Simulation summary

a Ge vacancy near the interface of GeO2 on Ge(001), 2.1 Å into the Ge from interface 1, at a site bonded to 4 Ge by TASK (remark: one site in one model; shallow levels aren't counted; the defect moves or rebonds away from this site; includes a wider rearrangement of the stack) -> most stable defect charge state with the Fermi energy at the top of the germanium valence band 0.00 e, most stable charge state for a Fermi level at the Ge conduction-band edge -2 e
Ge vacancy near the interface of pseudomorphic Ge on Si(001), 8.0 Å into the Ge from interface 1, at a site bonded to 4 Ge by r2SCAN (remark: one site in one model; shallow levels aren't counted) -> most stable defect charge state with the Fermi energy at the top of the germanium valence band -1 e, most stable charge state for a Fermi level at the Ge conduction-band edge -2 e